Computed values

Crystal; Symmetry; Theory; Formation energy from the elements [eV per atom]
monoclinic CrMn3MgO8; C2/m, no. 12; r2SCAN+U; -2.11
hexagonal AuZr5Sb3; P63/mcm, no. 193; r2SCAN; -0.83
rhombohedral In2Sr4Ba; R-3m, no. 166; r2SCAN; -0.36
rhombohedral Pu3ULi4Se8; R-3m, no. 166; r2SCAN; -1.72
tetragonal ZnPd7Sb2As2; I4/mmm, no. 139; r2SCAN; -0.35
Na2Ge2Se5; Pna21; r2SCAN+rVV10; -0.71
RbPrBeF6; P21/m; r2SCAN; -3.85
tetragonal BiNbHf2; P4/mmm, no. 123; r2SCAN; -0.16
triclinic C34H30N2NiO12; P-1, no. 2; r2SCAN+rVV10; -0.36
Ti2PdPtIn2; P-6m2; r2SCAN; -0.58
KLiNpBr5; C2/c; r2SCAN+rVV10; -1.85
monoclinic CuGdI; C2/m, no. 12; r2SCAN+rVV10; -0.85